| crystal | space group | case | functional | remark | result |
|---|---|---|---|---|---|
| tetragonal ZnCuTi$_{6}$ | P4/mmm | neutral titanium vacancy defect (next to 2 Cu, 8 Ti and 2 Zn), 32-atom cell | r2SCAN | doubtful: the average over energy may be far from the value at the Fermi level itself, and can even change the other way | N(E) within ~0.4 eV of E$_{F}$ 1.278 states/eV per atom |
| (001)-oriented cubic CrLaF$_{6}$ surface | Fm-3m | 4.2 Å film | r2SCAN | - | highest spin moment of any atom 2.458 Bohr magnetons |
| CaZnIn4 | - | (110) film, about 13 Å thick (on the ordered crystal's own axes) | PBEsol | - | cell parameter a 7.428 Å; cell length b 8.944 Å; average nearest-neighbor distance ⟨d$_{NN}$⟩ 2.870 Å; vertical height h between the lowest and highest atoms 12.11 Å |
| (100)-oriented tetragonal Pt$_{8}$Ge surface | I4/mmm | 12.4 Å film | r2SCAN | - | N(E) within ~0.2 eV of E$_{F}$ 0.961 states/eV per atom |
| cubic SnTi$_{3}$ | Pm-3m | copper-for-tin substitution, 1 in 8 | PBEsol | - | substitution energy 1.13 eV |
| Bi4STe5 | Cm | - | PBEsol+D3(BJ) | doubtful: it includes the strain energy of another functional's geometry | heat of formation -0.23 eV atom⁻¹ |
| (001)-oriented monoclinic WBaO$_{4}$ surface | P2$_{1}$/m | 7.3 Å film | HSE06 | - | surface energy per unit area 0.37 J m-2 |
| trigonal Al$_{3}$Co$_{2}$ | P-3m1 | - | rMS-RPBEl | - | theoretical band gap 0.00 eV |
| CuAu$_{3}$Hf$_{2}$ | - | slab model of the (110) surface, about 7 Å thick | PBEsol | - | WF 4.48 eV |
| monoclinic Ni$_{3}$Mg$_{2}$O$_{8}$ | C2/m | sulfur-for-oxygen substitution (next to 1 Mg and 2 Ni), 1 in 16 | SCAN+rVV10 | doubtful: it includes the strain energy of another functional's geometry | substitution energy 1.71 eV |
| monoclinic ordered In$_{0.875}$Al$_{0.125}$As$_{0.625}$Sb$_{0.375}$ | Pm | neutral indium vacancy defect (site 7 of 7), 32-atom cell, from the pure elements | r2SCAN | - | E$_{form}$ 2.86 eV |
| W2V2S5Se3 | P3m1, #156 | antimony replacing tungsten (site 2 of 2), sublattice concentration 1/6 | r2SCAN+D3(BJ) | - | N(E) within ~0.4 eV of E$_{F}$ 0.264 states/eV per atom; electron spin polarization in an energy window around E$_{F}$ -12.86 %; net spin magnetic moment per cell 5.969 Bohr magnetons; highest spin moment of any atom 1.063 Bohr magnetons |
| (11-20)-oriented hexagonal BiAgBa surface | P-6m2 | 12.2 Å film | r2SCAN+SOC | - | VBM depth below vacuum 3.27 eV |
| TaW2MoP4 | P-6m2 | Cl substituting for P (next to 3 Ta and 3 W), 1 in 16 | SevenNet-l3i5 (machine-learned potential) | - | substitution energy 2.32 eV |
| tetragonal MoW$_{6}$Nb | P4/mmm | neutral molybdenum antisite on the niobium site, 32-atom cell, from the pure elements | HSE06 | doubtful: it includes the strain energy of another functional's geometry | E$_{form}$ 0.37 eV |
| hexagonal Al$_{5}$InBa$_{5}$ | P-6m2 | neutral barium vacancy defect (5-fold site), 33-atom cell | r2SCAN+SOC | - | N(E) within ~0.4 eV of E$_{F}$ 0.654 states/eV per atom |
| BaMgAsH | P3m1 | (11-20) surface, 4.5 Å film | HISS | - | theoretical E$_{g}$ (direct) 2.534 eV |
| (100)-oriented orthorhombic Zr$_{2}$HfN surface | Cmc2$_{1}$ | 8.0 Å film | r2SCAN+SOC | - | N(E) within ~0.2 eV of E$_{F}$ 0.775 states/eV per atom |
| rhombohedral ZrBaP$_{2}$ | R-3m | - | r2SCAN+SOC | doubtful: the average over energy may be far from the value at the Fermi level itself, and can even change the other way | N(E) within ~0.4 eV of E$_{F}$ 0.164 states/eV per atom |
| InGa5Sb6 | R3 | As substituting for Sb (site 4 of 4), 1 in 24 | HSE06 | - | theoretical maximum gap around the Fermi energy 0.441 eV; theoretical E$_{LUMO}$ − E$_{HOMO}$ 0.441 eV |
| (001)-oriented tetragonal WRh$_{2}$O$_{6}$ surface | P4$_{2}$/mnm | 18.0 Å film | PBEsol | - | N(E) within ~0.2 eV of E$_{F}$ 0.435 states/eV per atom |
| tetragonal Bi$_{2}$Fe | I4/mcm | tin-for-bismuth substitution, 1 in 16 | r2SCAN | doubtful | net spin magnetic moment per cell 20.97 Bohr magnetons |
| WSnS4 | Cm | - | HSE06 | - | N(E) within ~0.4 eV of E$_{F}$ 0.201 states/eV per atom |
| (010)-oriented monoclinic Au$_{4}$HfSc surface | C2/m | 8.8 Å film | HSE12s | - | WF 4.12 eV |